Computed values

PET-OMat-S (machine-learned potential) predicts that tetragonal UNa4O5 [I4/m] (+1.5% uniaxial strain along [001]) has a cell volume per atom of 14 Å^3/atom.

DFT-PBEsol gives hexagonal Zn3Ga2RuLa3 [P-62m] a cell volume per atom of 21 Å^3/atom.

r2SCAN+rVV10 gives monoclinic Ga2Se2S [Cm] (on the lattice of Sb2Se2S) a Poisson's ratio (Hill) of 0.286.

rev-vdW-DF2 predicts that tetragonal Cd2SeTe [P4/nmm] has an electronic density of states near the Fermi level (within about 0.2 eV) of 0.360 states/eV per atom.

PBEsol+DMFT gives hexagonal Al3Ti2Hf2 [P6/mmm] a theoretical band-gap energy of 0.0 eV.

DFT-r2SCAN predicts that PdPt3Si4 [Cc] has a formation energy per atom of -0.7 eV atom⁻¹.

PET-OMat-S (machine-learned potential) predicts that monoclinic Sc5LaSiSe3S2 [Cm] has a lowest optical phonon frequency at Γ (imaginary shown as negative) of 100.5 cm^-1.

MACE-MPA-0 (machine-learned potential) predicts that orthorhombic Ni6Pd5Ir [Pmm2] has a cell volume per atom of 13 Å^3/atom.

DFT-HSE06 predicts that Ba2SrIn2As4 [C2/m] has a formation energy per atom of -1.0 eV atom⁻¹.

SOGGA predicts that monoclinic AgNCO [Cm] (remark: doubtful: it includes the strain energy of another functional's geometry) has a formation energy per atom of 0.4 eV atom⁻¹.

DFT-r2SCAN gives orthorhombic Pd4Co2Fe2As3P [Fmm2] a first-shell P bond distance (max.) of 2.317 Å.

MACE-MPA-0 (machine-learned potential) gives tetragonal RhMn3Ti4 [P4/mmm] a lowest optical phonon frequency at Γ (imaginary shown as negative) of 73.27 cm^-1.